r²SCAN+rVV10 gives InMe3 adsorbed on Si(111), with one Cl on each top Si atom (adsorbed without dissociation, 0.87/nm²) (remark: not checked against measurements; at best metastable, as a reacted form is lower in r2SCAN+rVV10) an Ead (negative values indicate attraction to the surface) of -0.45 eV. r²SCAN+rVV10 gives CF on clean NiAl(110) (adsorbed without dissociation, 1.08/nm²) (remark: this method missed its lab check; at best metastable, as a reacted form is lower in r2SCAN+rVV10) an Ead (negative values indicate attraction to the surface) of -4.21 eV. HSE06-D3//r²SCAN+rVV10 gives the HfCl4 + bare diamond(100)-(2×1) symmetric-dimer system (adsorbed without dissociation, 0.99/nm²) (remark: the same calculation in r2SCAN+rVV10 missed its lab check) an Ead (negative values indicate attraction to the surface) of -1.81 eV. optB88-vdW//rev-vdW-DF2 predicts that adsorbed SiI3OH on Si-terminated Mo5Si3(110) (remark: the same calculation in rev-vdW-DF2 missed its lab check) has an adsorption energy, with more negative values meaning stronger binding of -1.08 eV and a formation energy ΔEf with respect to gaseous H2O, SiH4, HI and H2 of -3.98 eV. RPBE-D3//r²SCAN+rVV10 predicts that OsO4 adsorbate on the (101) surface of α-cristobalite SiO2 with a single silanol coverage of 4.9 per nm² (adsorbed without dissociation, 0.61/nm²) (remark: the same calculation in r2SCAN+rVV10 missed its lab check) has an Ead (negative values indicate attraction to the surface) of -0.34 eV. rev-vdW-DF2//r²SCAN+rVV10 gives Ti(NMe2)4 adsorbed on 4H-SiC(0001), with one OH on each top Si atom (adsorbed without dissociation, 1.02/nm²) (remark: not checked against measurements; an idealized termination) an Ead (negative values indicate attraction to the surface) of -0.61 eV. rev-vdW-DF2 gives RhCp(CO)2 adsorbed on Rh(111) precovered with 5.1 H per nm² (in-plane cell area 1.57 nm²) (remark: this method missed its lab check on clean surfaces) an adsorption energy, with more negative values meaning stronger binding of -3.13 eV. optB88-vdW//rev-vdW-DF2 gives Al(CH3)3 on Al-precovered Ru(0001) (13.8 Al/nm²) (in-plane cell area 1.02 nm²) (remark: the same calculation in rev-vdW-DF2 missed its lab check on clean surfaces; an adsorbed state may be short-lived) an adsorption energy, with more negative values meaning stronger binding of -0.64 eV. rev-vdW-DF2 gives AlHF2 adsorbed on Al/Co-terminated CoAl(110) (remark: this method missed its lab check) an adsorption energy, with more negative values meaning stronger binding of -2.66 eV and a reaction energy of formation from solid aluminum, gaseous HF and gaseous H2 of -4.87 eV. ωB97M-V//r²SCAN+rVV10 predicts that the O adatom on GaN(0001) with 0.75 ML NH2 and 0.25 ML NH3 (per top-layer Ga atom) (0.95 adsorbates per nm²) (remark: not checked against measurements; the slab has an unscreened polarization field) has an Ead (negative values indicate attraction to the surface) of -2.66 eV and a binding energy relative to ½ O2 (negative = more stable than ½ O2) of 0.02 eV. HSE06-D3//r²SCAN+rVV10 predicts that AlMe2(OiPr) adsorbed on hydroxylated monoclinic HfO2(-111), with 2.3 terminal OH and 2.3 bridging OH per nm² (adsorbed without dissociation, 0.76/nm²) (remark: not checked against measurements; counts from the monomer, though the vapour can be largely dimers) has an Ead (negative values indicate attraction to the surface) of -3.32 eV. optB88-vdW//rev-vdW-DF2 gives SiI3OC(CH3)(CHC(CH3)(O)) adsorbate on the Co/Si-terminated (110) surface of CoSi2 (remark: the same calculation in rev-vdW-DF2 missed its lab check; a lower, chelated state may have been missed) an adsorption energy, with more negative values meaning stronger binding of -2.21 eV and a formation energy, gas references CH4, H2O, SiH4, HI and H2 of 0.49 eV. vdW-DF2 gives TiF4 adsorbed on bare TiN(100) (coverage 0.86 per nm², intact) (remark: the same calculation in r2SCAN+rVV10 missed its lab check) an Ead (negative values indicate attraction to the surface) of -3.02 eV. RPBE gives atomic S adsorbed on Ir(111), with a quarter layer of O in fcc hollows (2×2) (0.98 adsorbates per nm²) (remark: not checked against measurements) an Ead (negative values indicate attraction to the surface) of -4.25 eV. ωB97M-V//r²SCAN+rVV10 gives Ru(EtCp)2 adsorbed on β-Si3N4(0001) with 6.0 F and 6.0 NH per nm² (adsorbed without dissociation, 0.67/nm²) (remark: not checked against measurements) an Ead (negative values indicate attraction to the surface) of -0.81 eV. RPBE//rev-vdW-DF2 gives AlH2Br/Al3Sc(111) with mixed Al/Sc termination (remark: the same calculation in rev-vdW-DF2 missed its lab check; some starts fell apart, so it may be short-lived) an adsorption energy, with more negative values meaning stronger binding of -1.12 eV and a reaction energy of formation from solid aluminum, gaseous HBr and gaseous H2 of -1.33 eV.